Computed values

* dehydrated a-SiO2 surface carrying free OH groups (1.4 per nm²) alongside strained, exposed Si atoms, C atom (in C2H6N; bonded to 3 H and N; one of 2 alike) of reacted Ta(NMe2)5 (split into C8H24N4Ta (on O) and C2H6N (on Si)), adsorbed at an areal density of 0.69/nm²: HSE06 ΔSCF on r2SCAN+rVV10 geometries (remark: its lab check passed, but had no case like this; one small patch, and a learned potential made the glass; the surface is metastable, as it has a lower form; other products may be lower) core-level C 1s binding energy (from the vacuum level of the adsorbate-free surface, calibrated to one measured line) 291.61 eV